Computed values

When the etch step (*O)(*Si)(*SiCl)SiCl + Cl2(g) → (*O)(*Si)SiCl2 + *SiCl2 (Cl2 breaking the Si-Si dimer bond; O inserted in one of its back bonds) on dimerized Si(100)-(2×1) with one terminal Si-Cl bond per dimer atom (periodic slab with a lateral area of 1.18 nm²) is calculated with RPBE//r2SCAN+rVV10 (remark: r2SCAN+rVV10 missed its lab check on barriers; a lower path may exist), the activation energy from the adsorbed state is 1.06 eV, the E(TS) − E(separated reactants) is 1.18 eV and the overall barrier height (largest energy of any state relative to any preceding state) is 1.18 eV.